Simulation summary

At the HSE06 level, an O vacancy near the SiO2/Si0.75Ge0.25(001) interface, with Si0.75Ge0.25 strained to Si (site in the amorphous SiO2 film, 0.4 Å off interface 1, CN = 2 (Si)) (remark: one site in one model; one charge is only metastable; this method missed its lab check; includes rebonding) shows a vertical level above valence band of Si0.75Ge0.25 (charge +2 to +1) of 0.39 eV, a relaxation energy after the vertical transition (charge +2 to +1) of 0.42 eV and a mass-weighted displacement ΔQ between the charge states (+2/+1) of 11.2 amu^½ Å.